Computed values

[r2SCAN] ZrO₂ (Pca2₁), polar orthorhombic structure with a > c > b, pulled along [001], all other stress components relaxed to zero: shortest Zr-O distance (among the unstrained crystal's neighbours, at the highest stress) = 2.02 Å, longest Zr-O distance (among the unstrained crystal's neighbours, at the highest stress) = 2.37 Å, shortest O-O distance (among the unstrained crystal's neighbours, at the highest stress) = 2.76 Å, longest O-O distance (among the unstrained crystal's neighbours, at the highest stress) = 2.76 Å